r2SCAN predicts that AlGaTi (space group I41/amd) has a modulus of the gallium nuclear quadrupole coupling e²Qq/h of 35.0 MHz, a highest Ga NQR frequency of 17.5 MHz, an electric field gradient Vzz at Al of 1.94 ×10²¹ V/m², a (Vxx − Vyy)/Vzz at the Al site of 0.75, a modulus of the aluminum nuclear quadrupole coupling e²Qq/h of 6.88 MHz and a highest Al NQR frequency of 1.90 MHz.
HSE06 predicts that Ba2GaTe4 (space group P21/m) has a theoretical band gap Eg of 0.00 eV.
r2SCAN gives Ca7Sb3O2 (space group I4/mmm) a maximum ρλ over the transport axes of 190 ×10⁻¹⁶ Ω m².
r2SCAN+rVV10 predicts that Au2GeSe4Sr (space group I222) has a distance to the convex hull of 33 meV/atom, a cohesive energy of 3.76 eV atom⁻¹, a theoretical density of 6.84 g/cm^3 and a ΔHf (incl. SOC) of -0.695 eV atom⁻¹.
r2SCAN gives Mn5Rh6Si (space group Immm) a D(EF) of 0.45 per eV per atom.
r2SCAN+U predicts that BaO9Pu2Rb3 (space group Cm) has a ⟨q_Bader⟩(Rb) of 0.87 e, a ⟨q_Bader⟩(Ba) of 1.61 e, a ⟨q_Bader⟩(Pu) of 2.69 e and a ⟨q_Bader⟩(O) of -1.07 e.
HSE06 gives CuIn2S2Se2 (space group C2) a theoretical band gap Eg of 0.00 eV.
r2SCAN gives CaPdPtSc (space group F-43m) a plasma energy of 5.91 eV, a Fermi velocity vF (rms) of 7.07 ×10⁵ m/s and a resistivity–mean free path product (ρλ) of 10.3 ×10⁻¹⁶ Ω m².